Relaxed structures from a DFT study of Ca on Ga's site at the threading edge (a-type) dislocation in GaN (P63mc)

They can include metastable forms and reference structures, such as a clean host or a free molecule. Learned potentials proposed many of the starting structures, and made any amorphous part.

The defect in the dipole's cell (CaGa339N340, charge +1, net moment 2 μB), relaxed in r2SCAN:
680
Lattice="27.1054 0 -0.0001 1.511 27.6512 -0.0001 0 0 10.3674" pbc="T T T"
Ga 12.818 1.766 0
Ga 26.258 1.759 -0.001
Ga 2.563 1.935 0
Ga 9.426 1.942 0
Ga 5.998 2.109 0
Ga 4.135 4.714 0.011
Ga 7.858 4.728 0.012
Ga 1.947 7.351 0
Ga 10.044 7.394 0
Ga 17.971 9.797 0.001
Ga 21.074 9.765 0.001
Ga 24.167 9.846 0.002
Ga 14.907 9.934 0.001
Ga 27.196 10.046 0.003
Ga 11.893 10.123 0.003
Ga 3.004 10.391 0.003
Ga 8.977 10.428 0.003
Ga 5.99 10.624 0.002
Ga 19.515 12.532 0.003
Ga 22.579 12.555 0.002
Ga 16.492 12.682 0.001
Ga 25.587 12.764 0.001
Ga 13.497 12.886 0.001
Ga 1.44 13.062 0.001
Ga 10.526 13.122 0.002
Ga 4.446 13.283 0.004
Ga 7.516 13.302 0.004
Ga 18.046 15.41 0
Ga 15.071 15.652 0.001
Ga 26.977 15.769 0
Ga 12.076 15.856 0.002
Ga 2.89 15.98 0.003
Ga 9.046 16.017 0.003
Ga 5.966 16.062 0.003
Ga 16.716 18.405 0.008
Ga 25.328 18.479 0.001
Ga 13.691 18.596 0.002
Ga 1.268 18.685 0.002
Ga 10.618 18.743 0.002
Ga 4.374 18.797 0.002
Ga 7.503 18.816 0.002
Ga 15.548 21.279 0
Ga 9.111 21.539 -0.001
Ga 17.443 23.914 0
Ga 14.118 24.071 0.002
Ga 19.35 26.476 0.003
Ga 22.749 26.518 0
Ga 15.932 26.665 0.006
Ga 2.454 26.846 -0.001
Ga 12.549 26.836 0
Ga 5.838 26.99 -0.001
Ga 9.175 26.987 -0.001
N 5.207 7.796 1.938
N 6.784 7.806 1.939
N 17.975 9.804 1.946
N 21.078 9.77 1.945
N 14.902 9.943 1.948
N 24.174 9.853 1.945
N 11.872 10.134 1.947
N 27.215 10.056 1.945
N 3.037 10.379 1.928
N 8.94 10.416 1.929
N 5.987 10.652 1.914
N 19.523 12.544 1.938
N 22.575 12.568 1.937
N 16.499 12.69 1.942
N 25.579 12.777 1.94
N 13.502 12.9 1.945
N 1.433 13.069 1.938
N 10.529 13.129 1.94
N 4.435 13.295 1.934
N 7.523 13.313 1.934
N 21.039 15.258 1.921
N 18.044 15.406 1.933
N 24.012 15.475 1.933
N 15.073 15.659 1.944
N 26.967 15.783 1.941
N 12.081 15.869 1.944
N 2.881 15.99 1.94
N 9.053 16.027 1.942
N 5.965 16.067 1.941
N 19.597 18.039 1.915
N 22.458 18.123 1.914
N 16.67 18.389 1.945
N 25.353 18.496 1.939
N 13.672 18.605 1.944
N 1.279 18.693 1.942
N 10.613 18.749 1.945
N 4.378 18.799 1.945
N 7.504 18.817 1.946
N 18.543 20.955 1.879
N 23.425 21.164 1.939
N 26.579 21.341 1.945
N 21.402 23.778 1.9
N 17.261 23.964 1.9
N 19.527 1.524 1.964
N 16.197 1.576 1.965
N 22.886 1.601 1.962
N 26.268 1.738 1.963
N 12.805 1.758 1.964
N 2.569 1.915 1.966
N 9.416 1.927 1.968
N 5.995 2.09 1.976
N 17.883 4.273 1.959
N 21.169 4.262 1.959
N 24.487 4.346 1.96
N 14.587 4.364 1.962
N 0.742 4.502 1.966
N 11.236 4.537 1.967
N 4.174 4.71 1.979
N 7.814 4.726 1.981
N 19.525 7.003 1.953
N 22.738 7.027 1.954
N 16.321 7.066 1.954
N 25.967 7.148 1.955
N 13.115 7.204 1.956
N 2.105 7.365 1.953
N 9.881 7.41 1.954
N 15.46 21.284 1.951
N 12.295 21.439 1.951
N 2.678 21.482 1.95
N 5.894 21.549 1.951
N 9.103 21.533 1.952
N 24.659 23.914 1.961
N 14.062 24.064 1.96
N 27.99 24.088 1.956
N 4.207 24.225 1.958
N 10.781 24.211 1.958
N 7.5 24.269 1.958
N 19.364 26.411 1.976
N 22.788 26.526 1.967
N 15.9 26.677 1.966
N 26.175 26.656 1.961
N 2.458 26.822 1.961
N 12.536 26.821 1.962
N 5.834 26.971 1.965
N 9.173 26.97 1.966
Ca 19.271 23.019 2.458
Ga 17.856 0.641 2.587
Ga 21.222 0.706 2.594
Ga 14.461 0.84 2.596
Ga 24.602 0.837 2.592
Ga 0.897 1.003 2.594
Ga 11.082 1.002 2.594
Ga 4.311 1.168 2.593
Ga 7.681 1.168 2.593
Ga 16.224 3.424 2.591
Ga 19.521 3.372 2.591
Ga 22.842 3.436 2.592
Ga 12.881 3.587 2.595
Ga 26.192 3.569 2.594
Ga 2.483 3.745 2.602
Ga 9.503 3.759 2.602
Ga 5.997 3.957 2.609
Ga 17.909 6.113 2.592
Ga 21.136 6.101 2.592
Ga 14.688 6.205 2.593
Ga 24.379 6.18 2.593
Ga 0.529 6.331 2.595
Ga 11.452 6.37 2.596
Ga 3.798 6.511 2.609
Ga 8.196 6.53 2.609
Ga 19.519 8.839 2.594
Ga 16.4 8.905 2.595
Ga 22.65 8.862 2.595
Ga 13.323 9.047 2.597
Ga 25.759 8.98 2.598
Ga 1.697 9.19 2.603
Ga 10.293 9.242 2.604
Ga 4.604 9.572 2.611
Ga 7.383 9.588 2.611
Ga 17.975 11.634 2.595
Ga 21.056 11.595 2.595
Ga 24.133 11.682 2.596
Ga 14.941 11.786 2.595
Ga 27.148 11.9 2.595
Ga 11.943 11.988 2.595
Ga 3.002 12.207 2.598
Ga 8.972 12.245 2.598
Ga 5.985 12.419 2.602
Ga 19.505 14.354 2.594
Ga 22.579 14.376 2.595
Ga 16.49 14.521 2.593
Ga 25.578 14.608 2.591
Ga 13.514 14.749 2.593
Ga 1.433 14.903 2.593
Ga 10.524 14.965 2.594
Ga 4.442 15.105 2.597
Ga 7.503 15.124 2.597
Ga 21.044 17.03 2.593
Ga 18.036 17.215 2.59
Ga 24.014 17.286 2.59
Ga 15.107 17.504 2.594
Ga 26.933 17.62 2.592
Ga 12.104 17.709 2.592
Ga 2.857 17.815 2.593
Ga 5.948 17.892 2.593
Ga 9.045 17.853 2.593
Ga 19.78 19.805 2.579
Ga 22.203 19.894 2.567
Ga 16.932 20.222 2.585
Ga 25.089 20.316 2.583
Ga 13.835 20.441 2.585
Ga 1.119 20.517 2.586
Ga 4.306 20.628 2.588
Ga 7.498 20.648 2.589
Ga 10.679 20.581 2.588
Ga 23.015 22.995 2.587
Ga 15.692 23.129 2.581
Ga 26.366 23.167 2.587
Ga 2.579 23.313 2.587
Ga 12.397 23.275 2.588
Ga 5.866 23.382 2.588
Ga 9.132 23.368 2.589
Ga 21.144 25.576 2.583
Ga 17.535 25.712 2.584
Ga 24.515 25.749 2.584
Ga 14.187 25.895 2.586
Ga 27.905 25.919 2.589
Ga 10.83 26.049 2.589
Ga 4.175 26.063 2.59
Ga 7.506 26.109 2.59
N 17.912 6.12 4.546
N 21.131 6.111 4.545
N 14.708 6.209 4.545
N 24.356 6.185 4.545
N 0.457 6.327 4.544
N 11.527 6.361 4.545
N 3.57 6.493 4.531
N 8.428 6.51 4.531
N 19.516 8.836 4.539
N 16.401 8.897 4.539
N 22.646 8.859 4.538
N 13.336 9.032 4.539
N 25.746 8.969 4.537
N 1.666 9.168 4.537
N 10.326 9.216 4.539
N 4.54 9.538 4.513
N 7.449 9.553 4.514
N 17.966 11.622 4.534
N 21.056 11.588 4.534
N 24.142 11.67 4.533
N 14.933 11.771 4.536
N 27.158 11.881 4.535
N 11.936 11.967 4.538
N 3.003 12.192 4.528
N 8.973 12.229 4.529
N 5.986 12.373 4.519
N 19.498 14.34 4.525
N 22.588 14.364 4.525
N 16.488 14.514 4.532
N 25.588 14.596 4.529
N 13.509 14.733 4.538
N 1.441 14.888 4.532
N 10.516 14.949 4.534
N 4.449 15.082 4.53
N 7.495 15.101 4.53
N 21.039 17.005 4.506
N 18.078 17.233 4.519
N 23.988 17.289 4.516
N 15.138 17.502 4.539
N 26.918 17.609 4.534
N 12.11 17.696 4.539
N 2.853 17.804 4.536
N 9.042 17.841 4.537
N 5.944 17.882 4.536
N 20.231 19.851 4.528
N 21.813 19.872 4.518
N 24.939 20.302 4.537
N 13.889 20.437 4.545
N 28.181 20.517 4.543
N 4.292 20.63 4.543
N 7.497 20.649 4.544
N 10.692 20.581 4.545
N 5.863 23.397 4.549
N 17.852 0.69 4.554
N 21.212 0.71 4.56
N 14.468 0.853 4.559
N 24.599 0.86 4.555
N 0.897 1.034 4.557
N 11.081 1.027 4.559
N 4.317 1.205 4.563
N 7.674 1.203 4.564
N 16.219 3.447 4.553
N 19.523 3.393 4.552
N 22.839 3.45 4.553
N 12.886 3.601 4.556
N 26.187 3.59 4.554
N 2.478 3.768 4.564
N 9.508 3.779 4.566
N 5.997 4.026 4.581
N 17.125 20.238 4.552
N 22.902 22.965 4.571
N 15.767 23.123 4.564
N 26.324 23.169 4.555
N 2.566 23.328 4.55
N 12.422 23.285 4.553
N 9.137 23.381 4.55
N 21.058 25.582 4.568
N 17.597 25.736 4.56
N 24.492 25.763 4.553
N 14.198 25.916 4.553
N 27.898 25.943 4.553
N 4.176 26.091 4.555
N 7.505 26.131 4.555
N 10.828 26.074 4.556
N 19.228 22.953 4.774
Ga 4.881 7.718 5.101
Ga 7.114 7.732 5.103
Ga 19.525 1.546 5.18
Ga 16.193 1.601 5.181
Ga 22.872 1.609 5.184
Ga 12.819 1.763 5.185
Ga 26.257 1.757 5.184
Ga 2.561 1.932 5.185
Ga 9.428 1.938 5.185
Ga 5.998 2.111 5.184
Ga 17.884 4.284 5.181
Ga 21.165 4.276 5.181
Ga 14.596 4.375 5.18
Ga 24.471 4.356 5.181
Ga 0.715 4.507 5.18
Ga 11.265 4.536 5.181
Ga 4.127 4.725 5.19
Ga 7.867 4.739 5.191
Ga 19.523 7.006 5.182
Ga 22.721 7.031 5.182
Ga 16.335 7.066 5.182
Ga 25.913 7.146 5.182
Ga 13.168 7.201 5.181
Ga 1.947 7.353 5.188
Ga 10.044 7.395 5.188
Ga 17.972 9.797 5.186
Ga 21.073 9.765 5.186
Ga 24.164 9.847 5.187
Ga 14.91 9.934 5.185
Ga 27.192 10.047 5.187
Ga 11.897 10.124 5.187
Ga 3.007 10.381 5.185
Ga 8.973 10.417 5.185
Ga 5.989 10.584 5.175
Ga 19.516 12.533 5.188
Ga 22.578 12.557 5.188
Ga 16.493 12.682 5.185
Ga 25.585 12.765 5.185
Ga 13.499 12.887 5.185
Ga 1.439 13.062 5.185
Ga 10.527 13.122 5.186
Ga 4.448 13.273 5.186
Ga 7.515 13.292 5.187
Ga 21.035 15.242 5.192
Ga 18.045 15.409 5.188
Ga 24.016 15.463 5.186
Ga 15.072 15.654 5.186
Ga 26.976 15.769 5.185
Ga 12.077 15.857 5.186
Ga 2.891 15.977 5.186
Ga 9.045 16.014 5.187
Ga 5.966 16.059 5.186
Ga 19.636 18.071 5.198
Ga 22.415 18.101 5.194
Ga 16.721 18.41 5.19
Ga 25.328 18.48 5.19
Ga 13.693 18.598 5.187
Ga 1.268 18.684 5.186
Ga 10.619 18.743 5.186
Ga 4.374 18.796 5.185
Ga 7.503 18.815 5.186
Ga 18.827 21.145 5.23
Ga 23.238 21.16 5.185
Ga 15.561 21.285 5.176
Ga 26.51 21.337 5.181
Ga 12.33 21.442 5.182
Ga 2.657 21.489 5.181
Ga 9.113 21.538 5.183
Ga 5.891 21.556 5.182
Ga 21.024 23.703 5.236
Ga 17.537 23.889 5.217
Ga 24.571 23.925 5.187
Ga 14.134 24.071 5.181
Ga 27.965 24.105 5.183
Ga 4.203 24.242 5.182
Ga 10.802 24.222 5.183
Ga 7.505 24.281 5.183
Ga 19.35 26.48 5.17
Ga 22.739 26.501 5.181
Ga 15.936 26.655 5.182
Ga 26.155 26.672 5.183
Ga 2.452 26.844 5.183
Ga 12.552 26.832 5.183
Ga 5.838 26.989 5.183
Ga 9.176 26.985 5.183
N 19.526 1.526 7.146
N 16.195 1.579 7.148
N 22.873 1.583 7.147
N 12.813 1.745 7.149
N 26.263 1.733 7.147
N 17.883 4.272 7.143
N 21.169 4.262 7.143
N 24.483 4.34 7.145
N 14.587 4.364 7.146
N 0.74 4.498 7.149
N 19.525 7.003 7.137
N 22.738 7.028 7.138
N 16.321 7.066 7.139
N 25.964 7.146 7.14
N 13.116 7.204 7.142
N 2.105 7.361 7.146
N 9.881 7.406 7.147
N 17.975 9.807 7.13
N 21.078 9.773 7.13
N 14.902 9.945 7.132
N 24.173 9.855 7.13
N 11.873 10.135 7.132
N 27.215 10.054 7.13
N 3.037 10.379 7.115
N 8.94 10.416 7.116
N 5.987 10.654 7.092
N 19.524 12.551 7.122
N 22.572 12.575 7.122
N 16.5 12.694 7.126
N 25.58 12.775 7.124
N 13.504 12.904 7.13
N 1.434 13.068 7.123
N 10.53 13.13 7.125
N 4.435 13.296 7.117
N 7.525 13.315 7.117
N 21.035 15.283 7.11
N 18.043 15.418 7.12
N 24.018 15.472 7.117
N 15.077 15.67 7.129
N 26.97 15.782 7.125
N 12.083 15.871 7.127
N 2.882 15.991 7.124
N 9.055 16.028 7.125
N 5.966 16.068 7.125
N 19.57 18.095 7.102
N 22.481 18.129 7.098
N 16.684 18.421 7.125
N 25.361 18.496 7.124
N 13.676 18.61 7.128
N 1.282 18.694 7.126
N 4.379 18.8 7.128
N 7.506 18.818 7.129
N 10.617 18.751 7.129
N 23.466 21.166 7.108
N 15.473 21.287 7.125
N 26.582 21.339 7.13
N 12.304 21.441 7.134
N 2.679 21.482 7.133
N 5.896 21.549 7.135
N 9.107 21.534 7.135
N 24.589 23.907 7.147
N 14.116 24.061 7.14
N 27.972 24.085 7.142
N 4.204 24.224 7.142
N 10.797 24.209 7.143
N 7.504 24.268 7.143
N 19.356 26.451 7.145
N 22.74 26.471 7.15
N 15.93 26.636 7.146
N 26.159 26.644 7.147
N 2.453 26.819 7.146
N 12.547 26.814 7.147
N 5.834 26.969 7.149
N 9.177 26.968 7.15
N 2.568 1.914 7.152
N 9.418 1.925 7.153
N 5.996 2.088 7.161
N 11.239 4.531 7.15
N 4.173 4.711 7.162
N 7.816 4.727 7.162
N 5.213 7.798 7.153
N 6.778 7.807 7.154
N 18.575 21.129 7.165
N 21.075 23.647 7.212
N 17.488 23.881 7.192
Ga 19.9 19.916 7.705
Ga 22.136 19.958 7.679
Ga 17.855 0.659 7.775
Ga 21.205 0.678 7.771
Ga 14.471 0.82 7.775
Ga 24.596 0.829 7.775
Ga 0.895 1.002 7.777
Ga 11.085 0.997 7.777
Ga 4.311 1.167 7.776
Ga 7.682 1.166 7.776
Ga 16.221 3.425 7.775
Ga 19.523 3.372 7.775
Ga 22.837 3.425 7.775
Ga 12.884 3.58 7.777
Ga 26.19 3.566 7.776
Ga 2.486 3.748 7.781
Ga 9.502 3.761 7.781
Ga 5.998 3.958 7.783
Ga 17.909 6.113 7.776
Ga 21.136 6.101 7.776
Ga 14.687 6.205 7.776
Ga 24.377 6.176 7.776
Ga 0.531 6.329 7.773
Ga 11.45 6.367 7.773
Ga 3.825 6.526 7.774
Ga 8.17 6.545 7.775
Ga 19.519 8.84 7.778
Ga 16.401 8.906 7.779
Ga 22.65 8.863 7.779
Ga 13.323 9.047 7.78
Ga 25.758 8.979 7.78
Ga 1.699 9.187 7.782
Ga 10.292 9.24 7.782
Ga 4.609 9.558 7.765
Ga 7.378 9.573 7.764
Ga 17.976 11.638 7.779
Ga 21.055 11.599 7.778
Ga 24.131 11.685 7.779
Ga 14.942 11.788 7.778
Ga 27.149 11.898 7.778
Ga 11.944 11.99 7.778
Ga 3.004 12.205 7.776
Ga 8.972 12.244 7.777
Ga 5.986 12.418 7.776
Ga 19.506 14.366 7.778
Ga 22.574 14.389 7.777
Ga 16.492 14.527 7.776
Ga 25.579 14.606 7.775
Ga 13.518 14.755 7.776
Ga 1.434 14.902 7.776
Ga 10.526 14.966 7.777
Ga 4.443 15.105 7.779
Ga 7.505 15.125 7.779
Ga 21.034 17.078 7.763
Ga 18.045 17.237 7.775
Ga 24.012 17.289 7.772
Ga 15.119 17.519 7.776
Ga 26.936 17.62 7.775
Ga 12.108 17.712 7.776
Ga 2.859 17.816 7.776
Ga 5.949 17.893 7.776
Ga 9.048 17.855 7.776
Ga 16.953 20.249 7.774
Ga 25.084 20.315 7.771
Ga 13.845 20.446 7.769
Ga 1.119 20.519 7.769
Ga 4.307 20.629 7.772
Ga 7.501 20.649 7.773
Ga 10.684 20.584 7.772
Ga 19.149 22.915 7.809
Ga 22.937 22.944 7.762
Ga 15.736 23.11 7.764
Ga 26.336 23.161 7.764
Ga 2.571 23.312 7.769
Ga 12.422 23.274 7.769
Ga 5.866 23.383 7.772
Ga 9.14 23.368 7.772
Ga 21.051 25.558 7.77
Ga 17.593 25.72 7.776
Ga 24.49 25.738 7.772
Ga 14.201 25.89 7.774
Ga 27.897 25.916 7.772
Ga 10.835 26.048 7.773
Ga 4.173 26.062 7.773
Ga 7.507 26.108 7.773
N 17.852 0.689 9.745
N 21.215 0.716 9.737
N 14.465 0.856 9.737
N 24.601 0.863 9.737
N 0.899 1.037 9.74
N 11.079 1.031 9.741
N 4.317 1.207 9.746
N 7.674 1.205 9.747
N 16.218 3.448 9.737
N 19.524 3.394 9.736
N 22.84 3.453 9.735
N 12.883 3.604 9.738
N 26.19 3.592 9.737
N 2.484 3.777 9.747
N 9.502 3.788 9.748
N 17.911 6.121 9.729
N 21.132 6.112 9.729
N 14.703 6.209 9.729
N 24.361 6.186 9.728
N 0.469 6.324 9.725
N 11.514 6.359 9.726
N 3.63 6.502 9.719
N 8.366 6.519 9.72
N 19.516 8.836 9.722
N 16.399 8.897 9.722
N 22.648 8.859 9.722
N 13.331 9.031 9.722
N 25.752 8.968 9.72
N 1.678 9.167 9.721
N 10.314 9.216 9.722
N 4.561 9.556 9.691
N 7.429 9.572 9.691
N 17.965 11.621 9.717
N 21.056 11.587 9.717
N 24.144 11.668 9.716
N 14.932 11.77 9.72
N 27.162 11.88 9.719
N 11.932 11.965 9.722
N 3.008 12.193 9.709
N 8.968 12.23 9.71
N 5.986 12.39 9.698
N 19.497 14.338 9.708
N 22.59 14.361 9.707
N 16.487 14.514 9.715
N 25.589 14.594 9.714
N 13.507 14.731 9.72
N 1.443 14.887 9.716
N 10.514 14.948 9.718
N 4.448 15.087 9.713
N 7.496 15.106 9.713
N 21.041 17.002 9.681
N 18.078 17.235 9.707
N 23.989 17.287 9.704
N 15.135 17.499 9.72
N 26.92 17.608 9.718
N 12.108 17.695 9.722
N 2.853 17.805 9.719
N 9.042 17.843 9.721
N 5.944 17.884 9.72
N 20.246 19.841 9.738
N 21.817 19.869 9.736
N 17.09 20.229 9.719
N 24.94 20.303 9.731
N 13.881 20.435 9.729
N 28.182 20.518 9.727
N 4.293 20.631 9.727
N 10.689 20.581 9.728
N 7.496 20.65 9.727
N 22.936 22.95 9.718
N 15.73 23.109 9.719
N 26.33 23.17 9.73
N 2.567 23.328 9.732
N 12.416 23.285 9.731
N 5.863 23.397 9.732
N 9.135 23.381 9.732
N 21.063 25.612 9.735
N 17.596 25.758 9.734
N 24.493 25.764 9.74
N 14.197 25.917 9.74
N 27.9 25.945 9.736
N 4.177 26.092 9.738
N 7.505 26.133 9.738
N 10.827 26.075 9.739
N 5.997 4.029 9.762
N 19.208 22.941 9.817
Ga 19.526 1.547 10.365
Ga 16.192 1.601 10.366
Ga 22.874 1.614 10.365
Ga 17.884 4.284 10.364
Ga 21.165 4.277 10.365
Ga 14.595 4.375 10.365
Ga 24.473 4.357 10.365
Ga 0.717 4.505 10.366
Ga 11.263 4.534 10.366
Ga 19.522 7.006 10.366
Ga 22.723 7.031 10.365
Ga 16.332 7.066 10.365
Ga 25.918 7.147 10.365
Ga 13.164 7.2 10.364
Ga 4.798 7.804 10.358
Ga 7.197 7.82 10.36
Ga 21.036 15.242 10.366
Ga 24.015 15.463 10.366
Ga 19.644 18.08 10.36
Ga 22.412 18.111 10.354
Ga 18.81 21.082 10.359
Ga 23.219 21.14 10.362
Ga 26.509 21.338 10.36
Ga 12.325 21.442 10.365
Ga 2.657 21.489 10.365
Ga 5.89 21.556 10.366
Ga 21.17 23.748 10.358
Ga 24.591 23.923 10.366
Ga 27.968 24.105 10.363
Ga 4.204 24.243 10.365
Ga 10.798 24.223 10.365
Ga 7.504 24.282 10.365
Ga 26.159 26.675 10.366
